DFT (r2SCAN) gives Ba2LuZrHO5 [Cm, #8] a crystallographic density Dx of 6.70 g cm⁻³, a ΔE vs. competing phases of 14 meV/atom and an atomisation energy per atom of 6.19 eV atom⁻¹. r2SCAN+rVV10 gives Y3SnC (yttrium tin carbide) [Pm-3m, #221] a crystallographic density Dx of 5.71 g cm⁻³, an atomisation energy per atom of 5.65 eV atom⁻¹ and a Fermi-level density of states of 0.432 per eV per atom. DFT (r2SCAN) gives calcium telluride [P63/mmc, #194] a crystallographic density Dx of 3.49 g cm⁻³, a ΔE vs. competing phases of 142 meV/atom and an atomisation energy per atom of 3.96 eV atom⁻¹. When CaTe (B1, Fm-3m) is measured, the density is 4.33 g/cm³. When CaTe (Fm-3m) is measured, the cohesive energy is 662 kJ/mol (heats of formation). r2SCAN+rVV10 gives potassium silicide [I41/acd, #142] a crystallographic density Dx of 1.90 g cm⁻³, a ΔE vs. competing phases of 10 meV/atom and an atomisation energy per atom of 3.01 eV atom⁻¹. r2SCAN+rVV10 predicts that Sr2Pb6La4V5S22 [P-1, #2] has a crystallographic density Dx of 5.49 g cm⁻³, a ΔE vs. competing phases of 14 meV/atom and an atomisation energy per atom of 4.89 eV atom⁻¹. DFT-PBEsol gives Ni3Cu2 [C2/m] a crystallographic density Dx of 9.39 g cm⁻³ and a Fermi-level density of states of 1.15 per eV per atom. r2SCAN+rVV10 predicts that RbLiBa2Th4CO3F12 [Cmmm] has a crystallographic density Dx of 7.21 g cm⁻³, a ΔE vs. competing phases of -10 meV/atom and an atomisation energy per atom of 6.33 eV atom⁻¹. DFT (r2SCAN) predicts that Ni2MnIn [Fm-3m] has a crystallographic density Dx of 8.71 g cm⁻³, a ΔE vs. competing phases of 49 meV/atom, an atomisation energy per atom of 3.94 eV atom⁻¹ and a Fermi-level density of states of 0.83 per eV per atom. DFT (r2SCAN) predicts that ordered Cd0.5Zn0.5SnO3 [Ibca, #73] has a crystallographic density Dx of 6.84 g cm⁻³, a ΔE vs. competing phases of 68 meV/atom and an atomisation energy per atom of 4.25 eV atom⁻¹. r2SCAN+rVV10 gives Ag2MgSnSe4 (silver magnesium tin selenide) [I-42m, #121] a crystallographic density Dx of 5.19 g cm⁻³, a ΔE vs. competing phases of 32 meV/atom and an atomisation energy per atom of 3.35 eV atom⁻¹. DFT (r2SCAN) gives Dy6Ni16Al7 intermetallic [Fm-3m, #225] a crystallographic density Dx of 8.20 g cm⁻³ and a Fermi-level density of states of 0.73 per eV per atom. DFT (r2SCAN) predicts that LaRu2P2 [Immm] has a crystallographic density Dx of 7.22 g cm⁻³, a ΔE vs. competing phases of 19 meV/atom, an atomisation energy per atom of 5.79 eV atom⁻¹ and a Fermi-level density of states of 0.48 per eV per atom. r2SCAN+D4 predicts that antimony(III) oxychloride [Pnma, #62] has a crystallographic density Dx of 4.29 g cm⁻³ and a ΔE vs. competing phases of 18 meV/atom. In the lab, SbOCl (P21/c) shows a density of 4.36 g/cm³ (single crystal, X-ray density from cell, X-ray diffraction). DFT (r2SCAN) gives Nd5Er9Pt6 intermetallic [Cm, #8] a crystallographic density Dx of 10.47 g cm⁻³, a ΔE vs. competing phases of 38 meV/atom and a Fermi-level density of states of 1.08 per eV per atom. DFT (r2SCAN) predicts that RbNaLiTlF6 [P21/c, #14] has a crystallographic density Dx of 4.86 g cm⁻³, a ΔE vs. competing phases of 62 meV/atom and an atomisation energy per atom of 3.70 eV atom⁻¹. DFT (r2SCAN) predicts that Ti5N4 (titanium nitride) [P-1, #2] has a crystallographic density Dx of 5.20 g cm⁻³, a ΔE vs. competing phases of 5 meV/atom, an atomisation energy per atom of 6.55 eV atom⁻¹ and a Fermi-level density of states of 0.46 per eV per atom. DFT (r2SCAN) gives SrCaY2Co2Ru2Si4 [P4mm] a crystallographic density Dx of 4.86 g cm⁻³, a ΔE vs. competing phases of 39 meV/atom, an atomisation energy per atom of 5.09 eV atom⁻¹ and a Fermi-level density of states of 0.58 per eV per atom. DFT (r2SCAN) predicts that B-type yttrium(III) oxide has a crystallographic density Dx of 5.45 g cm⁻³, a ΔE vs. competing phases of 34 meV/atom and an atomisation energy per atom of 7.19 eV atom⁻¹. Measurements on it find a density of 5.41 g/cm³ (monoclinic, theoretical (X-ray) density). Measurements on Y2O3 (Ia-3) find a cohesive energy of 6.92 eV per atom. DFT (r2SCAN) gives CuIn4Nb5O20 (copper indium niobium oxide) [P-1, #2] a crystallographic density Dx of 6.14 g cm⁻³, a ΔE vs. competing phases of 24 meV/atom and an atomisation energy per atom of 5.79 eV atom⁻¹. r2SCAN+rVV10 gives ordered In3AsSe2.5S0.5 [Pmm2, #25] a crystallographic density Dx of 5.20 g cm⁻³, a ΔE vs. competing phases of 28 meV/atom and an atomisation energy per atom of 3.32 eV atom⁻¹. DFT (r2SCAN) gives Zn3W3O8 [P213] a crystallographic density Dx of 9.38 g cm⁻³, a ΔE vs. competing phases of 79 meV/atom and an atomisation energy per atom of 5.41 eV atom⁻¹. DFT (r2SCAN) predicts that Sr3IrAsH5 [P-6, #174] has a crystallographic density Dx of 5.38 g cm⁻³, a ΔE vs. competing phases of 108 meV/atom and an atomisation energy per atom of 3.44 eV atom⁻¹. DFT (r2SCAN) gives Sr5Bi2O2 (strontium bismuth oxide) [Ima2, #46] a crystallographic density Dx of 5.40 g cm⁻³, a ΔE vs. competing phases of 60 meV/atom and an atomisation energy per atom of 4.06 eV atom⁻¹. DFT (r2SCAN) gives Zr2TaSi2 (zirconium tantalum silicide) [P4/mbm, #127] a crystallographic density Dx of 7.91 g cm⁻³, a ΔE vs. competing phases of -12 meV/atom, an atomisation energy per atom of 6.62 eV atom⁻¹ and a Fermi-level density of states of 0.35 per eV per atom.